Crystal	Symmetry	System	Theory	Lowest optical phonon at the zone centre (negative if imaginary) [cm⁻¹]
MnPd2In	Fm-3m	at 5 GPa	r2SCAN	126.2